- reduced-density amorphous InGaZnO$_4$ (ρ = 5.53 g cm⁻³), O atom (bonded to 1 In and 2 Ga; 3.61 Å from the defect) at interstitial H (charge +1; as a hydroxyl; nearest metals Zn at 2.4 Å, Ga at 2.5 Å, Ga at 2.5 Å, In at 2.6 Å and In at 3.0 Å): DFT-r2SCAN (remark: such values missed their lab check; a learned potential made the glass) ¹⁷O quadrupole coupling constant (C_Q) 5.91 MHz, quadrupole asymmetry parameter η 0.37